DFT results

Within optB88-vdW, Au substituting for Ni in MgTiNi4 in F-43m (1 in 16) is found to have a density of states within about 0.4 eV of the Fermi level of 0.866 states/eV per atom.
A neutral O<sub>i</sub> center in VGe<sub>2</sub> in I4/mmm, No. 139 (supercell of 27 atoms) was studied in r²SCAN, where its density of states within about 0.4 eV of the Fermi level equals 0.449 states/eV per atom.
A Si<sub>Fe</sub> center in isoferroplatinum (FePt<sub>3</sub>) (site fraction 1/8) was studied in r²SCAN (remark: not the ground state), where its density of states within about 0.4 eV of the Fermi level equals 0.749 states/eV per atom, its spin polarisation near the Fermi level equals -27.61 %, its net spin moment of the cell equals 33.96 μB and its largest spin moment on one atom equals 3.611 μB.
Within HSE, a Se<sub>O</sub> center (site 3 of 4) in Fe<sub>2</sub>Bi<sub>5</sub>O<sub>12</sub> in P-1, No. 2 (site fraction 1/24) (remark: not the ground state; doubtful: the cells may differ in a second way, such as a distortion that only some of them made, so their differences needn't come from the stated change) is found to have a density of states within about 0.4 eV of the Fermi level of 0.020 states/eV per atom and a largest spin moment on one atom of 3.394 μB.